DFT results

We ran r2SCAN+D3(BJ) on a neutral Mo vacancy (site 3 of 3) in NbMo3Se8 [Pmm2] (24-atom cell) and found that its mean outward shift of the defect site's first shell of neighbours is 0.001 Å and its largest shift of a host atom is 0.054 Å.